Calculated properties

(11-20) Si<sub>4</sub>C surface (R3m, No. 160), 7.0-Å-thick slab by r²SCAN → surface energy γ 1.03 J m⁻²
(010) monoclinic silver telluride surface, 8.8-Å-thick slab by LDA (remark: doubtful: it includes the strain energy of another functional's geometry) → surface energy γ 0.44 J m⁻²